Task: estimate the RPBE+D4 result for diffusion of the Co vacancy along the coincidence interface of B20 CoSi(001) with two sheets of graphene (matched at 4:15 surface cells, rotated by 15°, graphene strained by 0.8% and -3%) (remark: the same calculation in r2SCAN missed its lab check; an idealized interface; not relaxed in its magnetic state; its dispersion energy is unsure; the interface was relaxed in a higher electronic state).
Answer: defect formation energy at the boundary minus that of the same defect in bulk CoSi -0.68 eV